Simulation summary

AlSnS2 in #140; r²SCAN+SOC; density of states N(E) averaged over approximately E_F ± 0.2 eV 0.329 states/eV per atom
CoNiCuAl3 in P4mm, (110) surface, 8.1 Å film; SOGGA; density of states N(E) averaged over approximately E_F ± 0.2 eV 0.457 states/eV per atom; spin polarisation of the electronic states near the Fermi level -8.97 %; largest atomic spin magnetic moment 0.262 Bohr magnetons
ordered Ba2As0.5P0.5 (101) in #123, 4.4 Å film; GGA-PBEsol; density of states N(E) averaged over approximately E_F ± 0.2 eV 1.907 states/eV per atom
MgW4Ir5 in P4/mmm; HISS; density of states N(E) averaged over approximately E_F ± 0.2 eV 0.335 states/eV per atom